Simulation summary

AM05 predicts that TaPt2Ag (I4/mmm) has a calculated band-gap energy of 0.00 eV.